First-principles data

[DFT (r2SCAN)] a-InGaZnO₄ obtained at a quenching rate of 270 K ps⁻¹, O atom (neighbours Ga at 1.85 Å (which has 4 O), Zn at 2.23 Å (5 O), In at 2.23 Å (3 O), In at 2.25 Å (5 O); 4.51 Å from the defect) at an O vacancy holding one H (charge 0; as H on metal; the missing O was bonded to 1 In and 3 Zn; nearest metals Zn at 1.9 Å, Zn at 2.1 Å, Zn at 2.3 Å, In at 2.5 Å and Ga at 3.7 Å) (remark: a learned potential made the glass; the structure isn't a minimum in HSE06; this form is never the stable one in HSE06): s contribution to the local spin moment in the PAW sphere = 0.011 electrons, p spin population ρp inside the atom's PAW sphere = 0.075 electrons
[LAK on r2SCAN geometries] amorphous InGaZnO_x (In/Ga/Zn molar ratio 2/3/1), H atom (neighbours Ga at 1.62 Å (which has 3 O), In at 2.17 Å (5 O); nearest O at 2.66 and 2.78 Å) at an O vacancy holding one H (charge 0; as H on metal; the missing O was bonded to 1 In, 2 Ga and 1 Zn; nearest metals Ga at 1.8 Å, Ga at 2.2 Å, In at 2.4 Å, Zn at 2.9 Å and Ga at 3.6 Å) (remark: a learned potential made the glass; it may ionize in a larger cell; this form is never the stable one in HSE06): s contribution to the local spin moment in the PAW sphere = 0.001 electrons